Relaxed structures from a DFT study of cyclo[C(CHCH)CHCHCHCH] adsorbed on Rh(100)

They can include metastable forms and reference structures, such as a clean host or a free molecule. Learned potentials proposed many of the starting structures, and made any amorphous part.

A slab (C7H6Rh80), relaxed in rev-vdW-DF2 with the first 48 atoms held:
93
Lattice="10.7803 0 0 0 10.7803 0 0 0 22.5" pbc="T T F"
Rh 0 0 6
Rh 2.695 0 6
Rh 5.39 0 6
Rh 8.085 0 6
Rh 0 2.695 6
Rh 2.695 2.695 6
Rh 5.39 2.695 6
Rh 8.085 2.695 6
Rh 0 5.39 6
Rh 2.695 5.39 6
Rh 5.39 5.39 6
Rh 8.085 5.39 6
Rh 0 8.085 6
Rh 2.695 8.085 6
Rh 5.39 8.085 6
Rh 8.085 8.085 6
Rh 1.347 1.347 7.906
Rh 4.043 1.347 7.906
Rh 6.738 1.347 7.906
Rh 9.433 1.347 7.906
Rh 1.347 4.043 7.906
Rh 4.043 4.043 7.906
Rh 6.738 4.043 7.906
Rh 9.433 4.043 7.906
Rh 1.347 6.738 7.906
Rh 4.043 6.738 7.906
Rh 6.738 6.738 7.906
Rh 9.433 6.738 7.906
Rh 1.347 9.433 7.906
Rh 4.043 9.433 7.906
Rh 6.738 9.433 7.906
Rh 9.433 9.433 7.906
Rh 0 0 9.811
Rh 2.695 0 9.811
Rh 5.39 0 9.811
Rh 8.085 0 9.811
Rh 0 2.695 9.811
Rh 2.695 2.695 9.811
Rh 5.39 2.695 9.811
Rh 8.085 2.695 9.811
Rh 0 5.39 9.811
Rh 2.695 5.39 9.811
Rh 5.39 5.39 9.811
Rh 8.085 5.39 9.811
Rh 0 8.085 9.811
Rh 2.695 8.085 9.811
Rh 5.39 8.085 9.811
Rh 8.085 8.085 9.811
Rh 1.351 1.351 11.735
Rh 4.043 1.353 11.721
Rh 6.733 1.353 11.723
Rh 9.439 1.35 11.717
Rh 1.348 4.047 11.736
Rh 4.043 4.048 11.725
Rh 6.738 4.043 11.734
Rh 9.436 4.037 11.749
Rh 4.038 6.743 11.734
Rh 6.74 6.736 11.734
Rh 9.43 6.735 11.75
Rh 1.344 9.437 11.736
Rh 4.043 9.425 11.728
Rh 6.733 9.417 11.726
Rh 9.433 9.425 11.744
Rh 1.332 6.757 11.752
Rh 2.734 0.002 13.54
Rh 5.381 0 13.538
Rh 8.057 0.009 13.534
Rh 0.059 0.001 13.613
Rh 2.712 2.704 13.551
Rh 5.384 2.699 13.55
Rh 8.098 2.659 13.625
Rh 10.775 2.69 13.622
Rh 0.007 5.381 13.553
Rh 2.693 5.392 13.555
Rh 5.388 5.389 13.554
Rh 8.068 5.38 13.55
Rh 2.7 8.089 13.56
Rh 5.403 8.084 13.558
Rh 0.026 8.072 13.708
Rh 8.068 8.081 13.662
C 9.338 8.097 15.222
C 8.5 0.429 15.533
C 9.846 10.599 15.546
C 0.042 0.888 15.648
C 8.68 1.899 15.573
C 10.131 2.173 15.626
C 10.165 9.176 15.656
H 9.332 7.186 15.838
H 1.053 0.763 16.039
H 7.677 10.733 16.079
H 7.989 2.511 16.168
H 10.514 3.038 16.177
H 0.19 8.945 16.368

A slab (C7H6Rh80), relaxed in rev-vdW-DF2 with the first 48 atoms held:
93
Lattice="10.7803 0 0 0 10.7803 0 0 0 22.5" pbc="T T F"
Rh 0 0 6
Rh 2.695 0 6
Rh 5.39 0 6
Rh 8.085 0 6
Rh 0 2.695 6
Rh 2.695 2.695 6
Rh 5.39 2.695 6
Rh 8.085 2.695 6
Rh 0 5.39 6
Rh 2.695 5.39 6
Rh 5.39 5.39 6
Rh 8.085 5.39 6
Rh 0 8.085 6
Rh 2.695 8.085 6
Rh 5.39 8.085 6
Rh 8.085 8.085 6
Rh 1.347 1.347 7.906
Rh 4.043 1.347 7.906
Rh 6.738 1.347 7.906
Rh 9.433 1.347 7.906
Rh 1.347 4.043 7.906
Rh 4.043 4.043 7.906
Rh 6.738 4.043 7.906
Rh 9.433 4.043 7.906
Rh 1.347 6.738 7.906
Rh 4.043 6.738 7.906
Rh 6.738 6.738 7.906
Rh 9.433 6.738 7.906
Rh 1.347 9.433 7.906
Rh 4.043 9.433 7.906
Rh 6.738 9.433 7.906
Rh 9.433 9.433 7.906
Rh 0 0 9.811
Rh 2.695 0 9.811
Rh 5.39 0 9.811
Rh 8.085 0 9.811
Rh 0 2.695 9.811
Rh 2.695 2.695 9.811
Rh 5.39 2.695 9.811
Rh 8.085 2.695 9.811
Rh 0 5.39 9.811
Rh 2.695 5.39 9.811
Rh 5.39 5.39 9.811
Rh 8.085 5.39 9.811
Rh 0 8.085 9.811
Rh 2.695 8.085 9.811
Rh 5.39 8.085 9.811
Rh 8.085 8.085 9.811
Rh 6.728 1.348 11.728
Rh 1.359 1.353 11.713
Rh 9.416 1.369 11.703
Rh 1.353 4.032 11.749
Rh 4.035 4.032 11.743
Rh 6.733 4.053 11.729
Rh 9.434 4.058 11.741
Rh 1.354 6.722 11.721
Rh 4.048 6.741 11.738
Rh 6.744 6.748 11.739
Rh 1.361 9.414 11.709
Rh 6.738 9.429 11.743
Rh 9.409 9.421 11.706
Rh 4.027 1.351 11.76
Rh 9.431 6.746 11.75
Rh 4.04 9.438 11.753
Rh 0.007 0.007 13.465
Rh 8.068 2.719 13.541
Rh 2.688 8.052 13.547
Rh 5.397 0.004 13.552
Rh 8.039 0.049 13.579
Rh 5.395 2.705 13.562
Rh 10.755 2.666 13.606
Rh 0.005 5.397 13.557
Rh 2.694 5.392 13.556
Rh 5.392 5.394 13.555
Rh 8.082 5.405 13.561
Rh 5.415 8.082 13.566
Rh 10.779 8.094 13.634
Rh 2.651 2.671 13.666
Rh 8.162 8.167 13.724
Rh 2.701 10.735 13.672
C 9.593 8.843 15.11
C 9.721 10.308 15.315
C 0.19 0.287 15.508
C 0.302 1.781 15.545
C 1.742 2.106 15.63
C 1.553 10.529 15.619
H 8.813 0.077 15.668
C 2.479 0.844 15.712
H 9.53 8.192 16.003
H 1.755 9.512 15.957
H 10.344 2.367 16.11
H 3.469 0.772 16.161
H 2.073 2.989 16.186
